First-principles data

α-cristobalite SiO2(101) with 4.9 single silanols per nm², reaction O-H* + SiMe2Cl2 → O-SiMe2Cl* + HCl (first ligand exchange), 1.63 nm² cell; transition-state theory on rev-vdW-DF2//r2SCAN+rVV10 (remark: r2SCAN+rVV10 missed its lab check on barriers); log10 of the pseudo-first-order rate constant (s⁻¹) for reaction of a free site with the gas at 1 Torr and 100 °C: -5.9; log10 of the pseudo-first-order rate constant (s⁻¹) for reaction of a free site with the gas at 1 Torr and 200 °C: -4.6; log10 of the pseudo-first-order rate constant (s⁻¹) for reaction of a free site with the gas at 1 Torr and 300 °C: -3.7; log10 of the pseudo-first-order rate constant (s⁻¹) for reaction of a free site with the gas at 1 Torr and 400 °C: -3.1; log10 of the rate constant (s⁻¹) for reaction from the adsorbed state at 100 °C: 0.5; log10 of the rate constant (s⁻¹) for reaction from the adsorbed state at 200 °C: 3.0
orthorhombic rhodium silicide in Pnma, vacancy-assisted Zr migration, substitutional on the Rh site, paired with a Rh vacancy, b < a < c setting; RPBE on r2SCAN geometries (remark: not checked against measurements; an upper bound; activation energies built on it missed their lab check); migration barrier E$_m$ (∥ [010]): 2.45 eV; upper bound on the migration barrier within the (001) plane: 2.64 eV; E$_m$ (3D), upper bound: 3.36 eV; highest transition-state energy among the impurity hops, referenced to the ground-state impurity–vacancy complex: 1.01 eV
O vacancy near the amorphous ZrO$_2$/amorphous SiO$_2$ interface, d = 2.0 Å from interface 2 into a-ZrO$_2$, local coordination 3 × Zr; TASK (remark: one site in one model; the glass itself may hold the carrier; a lower structure may be missing; the same calculation in HSE06 missed its lab check); (+2/0) charge transition level above the VBM of amorphous ZrO$_2$: 4.33 eV
interstitial nitrogen in the subsurface region of stepped Ru(10$\bar{1}$5), most favorable subsurface site in the top 2.15 Å for the most weakly adsorbed atom at a coverage of 4.9 N atoms per nm² (5 per supercell), the rest left on the surface; RPBE on rescaled rev-vdW-DF2 geometries (remark: the same calculation in rev-vdW-DF2 missed its lab check on pure metals); energy relative to the N adatom: 1.28 eV
(Sr, Ti) co-doped layered hexagonal AlN with 25% Sr and 25% Ti on the cation sites, layers held flat, zero pressure, one Al$_{24}$Sr$_{12}$Ti$_{12}$N$_{48}$ SQS; r2SCAN+rVV10 (remark: not checked against measurements); ΔE relative to wurtzite: 259.7 meV per formula unit
reaction HCOOH* → HCOO* + H* on Rh(211) precovered with 1.7 hfac per nm², 1.78 nm² cell, hfac: hexafluoroacetylacetonate; optB88-vdW//rev-vdW-DF2 (remark: the same calculation in rev-vdW-DF2 missed its lab check on clean surfaces' barriers; the layer has a lower arrangement that the search missed; the search may have missed a lower arrangement of the layer); forward activation barrier from the adsorbed reactant: 0.61 eV; reverse barrier referenced to the products adsorbed separately: 1.27 eV
AlN(0001), with three F for every four top Al atoms, C atom (bonded to H and 2 C; C-C 1.39 Å) of intact adsorbed aniline, coverage 1.00 per nm²; PBEsol ΔSCF on r2SCAN+rVV10 geometries (remark: not checked against measurements; the slab has an unscreened polarization field; a bond of the surface opens); core-level C 1s binding-energy shift (relative to C bonded to H and 2 C in gaseous aniline, 1.39 and 1.39 Å from its heavy neighbours): 1.08 eV
monoclinic hafnia in P2$_1$/c, V$_{\mathrm{O}}$–Ca$_{\mathrm{Hf}}$ pair, O site, CN = 3 (Hf), d$_{avg}$ = 2.08 Å, M = 1 μB (q = +1), 0 μB (q = 0); HISS (remark: one charge is never the lowest (negative U); the host also self-traps holes; from an extrapolated curve; such barriers missed their lab check, and real ones can be far lower); hole capture barrier E$_b$ (classical, CCD, initial charge state q = 0): 0.02 eV; hole capture barrier from Marcus theory (initial charge state 0): 0.02 eV
clean (110) surface of molybdenum, band of the W-F stretch of F bonded to Mo and W (2 modes per cell) at the reacting site after the step WF6 → WF5* + F*, slab model with a cell area of 1.1 nm²; PBEsol (remark: such values missed their lab check in r2SCAN+rVV10; the product may have lower forms); harmonic band position averaged over modes with intensities as weights: 499 cm^-1
SiI$_2$CH$_2$CHCH$_2$* fragmentation step giving CH$_2$CHCH$_2$* + SiI$_2$* on a CoSi$_2$(110) slab with an Co/Si mixed termination; harmonic transition-state theory on r2SCAN+rVV10//rev-vdW-DF2 (remark: the same calculation in rev-vdW-DF2 missed its lab check on barriers; an adsorbate has partly split; no saddle, and the path may rise further); base-10 logarithm of the per-site reverse rate constant in s⁻¹ at 300 °C and unit coverages: 5.9
single Ag atom adsorbed at the B step edge (triangular microfacet) of Zr(0001); transition-state theory on RPBE with PBEsol's prefactor (remark: the same calculation in r2SCAN+rVV10 missed its lab check on barriers; the program warned about an electronic state; the slab's magnetism may be an artefact); hopping rate per path along the step edge, at its foot, at 25 °C: 2.1e+07 s⁻¹; hopping rate per path along the step edge, at its foot, at 100 °C: 1.9e+08 s⁻¹; hopping rate per path along the step edge, at its foot, at 250 °C: 2.3e+09 s⁻¹; hopping rate per path along the step edge, at its foot, at 400 °C: 9.3e+09 s⁻¹
gas-phase dissociation Ga(NH2)(NHtBu)2 → Ga(NHtBu)2 + NH2; PBE0-D3(BJ)//ωB97X-D3(BJ) (remark: not checked against measurements); bond dissociation energy at 0 K: 3.62 eV
wurtzite CdSe (P6₃mc) in which 2.78% of the Se sites hold Br, a dopant density of 4.9×10²⁰ cm⁻³, neutral dopants in a periodic supercell, lattice constants fixed at the undoped r2SCAN+rVV10 values, without SOC; LAK on r2SCAN geometries (remark: not checked against measurements); band velocity renormalization v/v$_{undoped}$ at the Fermi surface (corrected for Brillouin-zone folding): 0.99; unfolded spectral weight at the Fermi wave vector k$_F$: 98 %; fraction of the band's weight on bromine at the Fermi surface: 1.4 %; site-projected band weight at the Fermi surface (replaced atom, before doping): 1.5 %
amorphous In-Ga-Zn-O (In:Ga:Zn = 3:1:1), O atom (bonded to 2 In and 2 Zn; 3.91 Å from the defect) at an O vacancy with one H 2.9 Å away (charge -1; as H on metal; the missing O was bonded to 2 In, 1 Ga and 1 Zn; the metals nearest to the vacant site are In at 1.4 Å, Ga at 1.7 Å, In at 2.5 Å, Zn at 2.5 Å and In at 3.6 Å); r2SCAN (remark: not checked against measurements; a learned potential made the glass; metals trap two of the electrons, and in HSE06 such forms are almost never as stable as charge +1; without the cell's charged background, about 0.2 eV higher per unit of positive charge; with the core hole its sign may differ); O 1s binding energy shift without final-state effects, relative to the O average in the defect-free film: 0.17 eV; initial-state O 1s core-level binding energy shift relative to the same atom in the defect-free structure: -0.04 eV
a single Pd adatom on Zn(0001); r2SCAN+rVV10 (remark: this method missed its lab check on metal adatoms); adatom adsorption energy, E$_{ads}$ = E(slab+atom) − E(slab) − E(atom): -3.428 eV
1T-HfS2 in P-3m1, Cu on Hf's site; r2SCAN+rVV10 (remark: this charge state isn't settled); copper Bader net charge at a total defect charge of -1: 0.85 e
Si at the Σ5 twist boundary on the (001) plane of bcc W, occupying W lattice sites, 1.99 solutes per nm²; PBEsol+SOC + Landauer transport (remark: the same calculation in r2SCAN missed its lab check on pure metals' clean boundaries; may not be converged); RA_doped − RA_clean: -0.32 fΩ m²; specific resistance (resistance × area): 1.93 fΩ m²; average probability of electron reflection: 61.2 %; ballistic Landauer conductance per unit area: 0.3165 ×10¹⁵ S/m²
gas-phase dissociative electron attachment e⁻ + Si(OMe)3(Me-amd) → Si(OMe)2(Me-amd)⁻ (rearranged) + OCH3, Me-amd: N,N'-dimethylacetamidinato; B2GP-PLYP-D3(BJ)//ωB97X-D3(BJ) (remark: not checked against measurements); 0 K thermochemical limit for the reaction: 3.98 eV
hexagonal gallium nitride, Be$_{\mathrm{Ga}}$–As$_{\mathrm{N}}$ pair, charge 0, spin 1/2, about Cs symmetry, nucleus: N with 1 Be at 1.73 Å and 3 Ga at 1.95 to 1.97 Å, 2.99 Å from the atom with the most spin, mean of 2 alike; HSE06; smallest-magnitude principal value of the ¹⁴N hyperfine tensor: 8.26 MHz; ¹⁴N principal hyperfine coupling constant (middle by magnitude): 8.27 MHz; largest-magnitude principal component of the nitrogen-14 hyperfine interaction: 19.4 MHz; core-polarization contribution to the ¹⁴N isotropic hyperfine coupling constant: -3.62 MHz
a-HfO$_2$-coated a-InGaZn$_4$O$_7$, Zn atom (bonded to 4 O at 1.93 to 2.03 Å; 2.7 Å from the defect's centre; 0.3 Å into the amorphous HfO2 from the interface) at an O vacancy (charge +2; 2.0 Å into the amorphous InGaZn4O7 from the interface) in a stack; r2SCAN ΔSCF on HSE06 geometries (remark: atoms' shifts narrowly missed their lab check; one small model of the interface; includes a wider rearrangement of the stack; atoms move off their sites); Zn 2p core-level shift relative to the same atom in the defect-free structure: 0.41 eV
Mg3CdTe4 in P-43m, Nb on Cd's site, an ordered alloy, with the pure elements as reservoirs; r2SCAN+rVV10 with HSE06 band edges (remark: not checked against measurements); formation energy with the Fermi level at midgap: 1.97 eV; ground-state defect charge for E$_F$ − E$_V$ = E$_g$/2: 1 e
Ta$_3$N$_5$ in non-crystalline form, reaction Ta-N + NH3 → Ta-NH2 + H-N of one molecule with one Ta-N bond, at the bond with the lowest-energy activated complex found; r2SCAN+rVV10 (remark: barely checked against measurements; a learned potential made the glass; probably about 0.2 eV too low, to judge by coupled cluster on molecules; the search is unsure in glasses with a metal; the molecule may have easier ways to react; the attacked bond doesn't fully break; includes the molecule's move from another atom, where it may react more easily); energy barrier relative to the most stable pre-reaction complex at the bond: 0.53 eV
adsorbed WF$_6$ on Ge(111):H with every surface Ge site bearing one H, not dissociated, surface concentration 0.80E14 cm-2; r2SCAN+rVV10 (remark: the gap nearly closes, so it's sensitive to the cell and method); shortest nonbonded W···H distance between adsorbate W and surface H: 3.58 angstrom; largest change in W-F bond length on adsorption: 0.011 angstrom
reaction CH$_2$CCH(CH$_2$)O* + O* → CH$_2$CH(O)CCH* + OH* on the Ir(100) surface; rev-vdW-DF2 (remark: this method missed its lab check); energy barrier measured from the isolated adsorbed reactants: 0.82 eV
(110) twin-boundary diffusion of interstitial C in MnP-type NiSi; PBEsol (remark: not checked against measurements); segregation energy relative to the same defect in bulk NiSi (negative = favourable): -0.73 eV
amorphous oxide of In and Zn in the atomic ratio 2:1, O atom (bonded to 1 In and 2 Zn; 3.24 Å from the defect) at an O vacancy with one H 4.4 Å away (charge -1; as H on metal; the missing O was bonded to 2 In and 2 Zn; the metals nearest to the vacant site are In at 1.8 Å, In at 2.0 Å, Zn at 2.2 Å, Zn at 3.2 Å and In at 3.5 Å); r2SCAN (remark: not checked against measurements; a learned potential made the glass; the structure isn't a minimum in HSE06; it may ionize in a larger cell; metals trap two of the electrons, and in HSE06 such forms are almost never as stable as charge +1; without the cell's charged background, about 0.2 eV higher per unit of positive charge; with the core hole its sign may differ); O 1s binding energy shift without final-state effects, relative to the O average in the defect-free film: -0.09 eV; initial-state O 1s core-level binding energy shift relative to the same atom in the defect-free structure: 0.06 eV
HZO in Pc, H$_{\mathrm{i}}$–Ti$_{\mathrm{Hf}}$ pair, polar orthorhombic phase, Hf and Zr in alternate (001) planes, charge -3, spin 1, about C1 symmetry, nucleus: Ti with 7 O at 2.18 to 2.42 Å, part of the defect and with the most spin; PBEsol on HSE06 geometries (remark: not checked against measurements); quadrupole coupling constant eQV_zz/h for titanium-47: -23.9 MHz
N replacing O near the interface of SiO$_2$ on the polar GaN surfaces, depth 1.2 Å in a-SiO$_2$ from interface 2 with the N face (000$\bar{1}$) of GaN, site with 2 Si neighbours; HSE06 (remark: one site in one model); total spin magnetization in charge state +1: 0.00 μB; d$_{min}$ of the N atom (bond to N, q = +1): 1.477 angstrom; IAO partial charge on N (charge state +1): -0.77 e
H atom transfer from adsorbed CH$_3$CHCH to the Al-terminated NiAl(100) surface, leaving CH$_2$CHCH*; RPBE//rev-vdW-DF2 (remark: not checked against measurements); reaction energy at infinite separation of the adsorbed species: -0.34 eV
rhombohedral LAO, V$_{\mathrm{O}}$–N$_{\mathrm{O}}$ pair, most stable geometry for each charge state; DD-r2SCAN (remark: rough, as the host's stress is far from linear; not checked against measurements); V$_{rel}$ (q = 0): 1.4 Å³
amorphous In-Ga-Zn oxide (In:Ga:Zn = 2:1:2), O atom (bonded to 2 In and 1 Zn; to 3 In and 1 Zn without the defect; 3.35 Å from the defect) at an O vacancy (charge 0; the missing O was bonded to 2 In, 1 Ga and 1 Zn; nearest metals Zn at 1.5 Å, Ga at 1.6 Å, In at 2.7 Å, In at 2.7 Å and Zn at 3.2 Å); r2SCAN (remark: such values missed their lab check; a learned potential made the glass); ¹⁷O QCC (C_Q): 5.07 MHz; quadrupolar asymmetry parameter η$_Q$: 0.37
hydroxylated α-Al2O3(0001), with 15.3 bridging OH per nm², C atom (in CH3AlClO3; bonded to 3 H and O) of the adsorbed product of the step O-AlMeCl* + O3 → O-AlCl(OOOMe)* (earlier: AlMe2Cl monomer binds at O-H and loses Me as CH4), coverage 0.73 per nm²; r2SCAN ΔSCF on r2SCAN+rVV10 geometries (remark: not checked against measurements; the product may have lower forms); C 1s core-level shift (CLS) referenced to C coordinated by 3 H and Al in the free AlMe2Cl molecule: 0.60 eV; initial-state effect on the C 1s BE shift relative to the C atom bonded to 3 H and Al in AlMe2Cl vapor: 0.94 eV; C 1s core-level shift, final-state (screening) term, referenced to C bound to 3 H and Al in gaseous Al(CH3)2Cl: -0.34 eV